{"formula": "RbVO3", "sg": "Pbcm", "case": "holes", "xc": "HSE06+SOC", "remark": "The holes are so heavy that they may hop rather than move in bands, which the calculation assumes", "thermopower S with 1e+18 carriers/cm³ at 900 K [μV K⁻¹]": 886, "thermopower S with 1e+19 carriers/cm³ at 900 K [μV K⁻¹]": 688, "thermopower S with 1e+20 carriers/cm³ at 900 K [μV K⁻¹]": 489, "thermopower S with 1e+21 carriers/cm³ at 900 K [μV K⁻¹]": 291}
{"formula": "AgIn3Sb2Te2", "sg": "P-4m2", "case": "hole carriers", "xc": "r2SCAN+SOC", "remark": "The undoped crystal's own electrons and holes change the coefficient by 10 μV/K or more up to 10¹⁹ per cm³ at 300 K, up to 10¹⁹ at 600 K and up to 10²⁰ at 900 K, and the second set's often at heavier doping and lower temperature too. Those values, of which some even have their sign reversed, hang on the gap, and on giving electrons and holes the same relaxation time. r2SCAN usually makes a gap too narrow. HSE06 gives these bands a gap of 0.27 eV", "thermopower S with 1e+19 carriers/cm³ at 900 K [μV K⁻¹]": 8}
{"formula": "Ge2Sb2Se5", "sg": "P-3m1", "case": "n-type conduction", "xc": "r2SCAN+SOC", "remark": "The undoped crystal's own electrons and holes change the coefficient by 10 μV/K or more up to 10¹⁹ per cm³ at 600 K and up to 10¹⁹ at 900 K, and the second set's often at heavier doping and lower temperature too. Those values, of which some even have their sign reversed, hang on the gap, and on giving electrons and holes the same relaxation time. r2SCAN usually makes a gap too narrow. HSE06 gives these bands a gap of 0.38 eV", "thermopower S with 1e+21 carriers/cm³ at 900 K [μV K⁻¹]": -116}
{"formula": "trigonal GeSb4Te7", "case": "n-type conduction", "xc": "HSE06+SOC", "thermopower S with 1e+20 carriers/cm³ at 900 K [μV K⁻¹]": -164}